At the LAK on r²SCAN geometries level, an O atom (neighbours Zn at 1.92 Å (which has 4 O), In at 2.08 Å (5 O), In at 2.08 Å (5 O); 3.91 Å from the defect) at an O vacancy (charge 0; the missing O was bonded to 2 In and 2 Zn; nearest metals In at 1.4 Å, Zn at 1.8 Å, In at 2.4 Å, Zn at 2.8 Å and In at 3.8 Å) in amorphous InGaZnO4 (remark: such values missed their lab check; a learned potential made the glass) shows a quadrupole coupling C_Q of ¹⁷O of -2.71 MHz and a field-gradient asymmetry η of 0.41.